First-principles data

triclinic C8H8HoNO9 (P-1) by r²SCAN+rVV10 → in-plane me* 4.2 mₑ, electron effective mass for density of states calculations 3.5 mₑ, Nc at 300 K 1.7e+20 per cm³, ΔE to next CB 0.14 eV, hole eff. mass 17 mₑ, in-plane hole effective mass 46 mₑ
hexagonal Ag2Bi2Al2S3Cl8 (P-62c) by r²SCAN+rVV10 → in-plane me* 0.59 mₑ, electron effective mass for density of states calculations 0.56 mₑ, Nc at 300 K 1.1e+19 per cm³, ΔE to next CB 0.06 eV, hole eff. mass 0.65 mₑ, density of states effective mass of holes 2.2 mₑ
triclinic CaSn2F6 (P-1) by r²SCAN+rVV10 → in-plane me* 0.74 mₑ, electron effective mass for density of states calculations 1.7 mₑ, Nc at 300 K 5.6e+19 per cm³, ΔE to next CB 0.80 eV, hole eff. mass 2.3 mₑ, in-plane hole effective mass 1.7 mₑ
monoclinic Sb4O5Br2 (P21/c) by r²SCAN → in-plane me* 1.1 mₑ, electron effective mass for density of states calculations 1.7 mₑ, Nc at 300 K 5.7e+19 per cm³, ΔE to next CB 0.00 eV, hole eff. mass 0.70 mₑ, in-plane hole effective mass 0.72 mₑ
triclinic Cu2PuCl8 (P-1) by r²SCAN+rVV10 → in-plane me* 9.6 mₑ, electron effective mass for density of states calculations 6.4 mₑ, Nc at 300 K 4.1e+20 per cm³, energy difference from the first conduction band to the next with the same spin 0.18 eV, E_CBM(opposite spin) − E_CBM 1.10 eV, hole eff. mass 4.9 mₑ
monoclinic C8H7KS2 (P21/c) by r²SCAN+rVV10 → in-plane me* 5.3 mₑ, electron effective mass for density of states calculations 6.6 mₑ, Nc at 300 K 4.2e+20 per cm³, ΔE to next CB 0.00 eV, hole eff. mass 22 mₑ, in-plane hole effective mass 17 mₑ
alpha-VTeO4 by r²SCAN+U+rVV10 → in-plane me* 2.8 mₑ, electron effective mass for density of states calculations 3.4 mₑ, Nc at 300 K 1.5e+20 per cm³, energy difference from the first conduction band to the next with the same spin 0.00 eV, E_CBM(opposite spin) − E_CBM 0.31 eV, hole eff. mass 5.6 mₑ
monoclinic AgP3Se6 (C2) by r²SCAN+rVV10 → in-plane me* 0.62 mₑ, electron effective mass for density of states calculations 1.1 mₑ, Nc at 300 K 2.7e+19 per cm³, ΔE to next CB 0.40 eV, hole eff. mass 0.69 mₑ, in-plane hole effective mass 0.98 mₑ
triclinic C6H12CaO12S2 (P-1) by r²SCAN+rVV10 → in-plane me* 12 mₑ, electron effective mass for density of states calculations 6.4 mₑ, Nc at 300 K 4e+20 per cm³, ΔE to next CB 0.03 eV, hole eff. mass 12 mₑ, in-plane hole effective mass 7.7 mₑ
NaNbOCl4 (C2) by r²SCAN+rVV10 → in-plane me* 1.4 mₑ, electron effective mass for density of states calculations 4.2 mₑ, Nc at 300 K 2.2e+20 per cm³, ΔE to next CB 0.38 eV, hole eff. mass 3.2 mₑ, in-plane hole effective mass 2.4 mₑ
alpha-SnS (Pnma) by r²SCAN+rVV10 → in-plane me* 0.20 mₑ, electron effective mass for density of states calculations 0.46 mₑ, Nc at 300 K 7.7e+18 per cm³, ΔE to next CB 0.72 eV, hole eff. mass 0.48 mₑ, in-plane hole effective mass 0.33 mₑ [lab value: hole mass 0.95 m_e (orthorhombic, density-of-states)]
orthorhombic AuAlS2 (Cmme) by r²SCAN+rVV10 → in-plane me* 0.31 mₑ, electron effective mass for density of states calculations 1.2 mₑ, Nc at 300 K 3.3e+19 per cm³, ΔE to next CB 0.27 eV, hole eff. mass 1.4 mₑ, in-plane hole effective mass 1.8 mₑ
monoclinic Bi3PSe3 (P21/m) by r²SCAN+rVV10 → in-plane me* 0.26 mₑ, electron effective mass for density of states calculations 1.2 mₑ, Nc at 300 K 3.4e+19 per cm³, ΔE to next CB 0.02 eV, hole eff. mass 0.36 mₑ, in-plane hole effective mass 0.28 mₑ
AgOsCl5 (C2/c) by r²SCAN+rVV10 → in-plane me* 11 mₑ, electron effective mass for density of states calculations 15 mₑ, Nc at 300 K 1.4e+21 per cm³, energy difference from the first conduction band to the next with the same spin 0.00 eV, hole eff. mass 6.5 mₑ, in-plane hole effective mass 5.2 mₑ
monoclinic BiTe2 (C2/m) by r²SCAN+rVV10 → in-plane me* 0.14 mₑ, electron effective mass for density of states calculations 0.50 mₑ, Nc at 300 K 8.8e+18 per cm³, ΔE to next CB 0.08 eV, hole eff. mass 0.20 mₑ, in-plane hole effective mass 0.14 mₑ
Tl2BiGaO4 (Pmn21) by r²SCAN+rVV10 → in-plane me* 0.46 mₑ, electron effective mass for density of states calculations 2.0 mₑ, Nc at 300 K 6.9e+19 per cm³, ΔE to next CB 0.00 eV, hole eff. mass 1.2 mₑ, in-plane hole effective mass 0.98 mₑ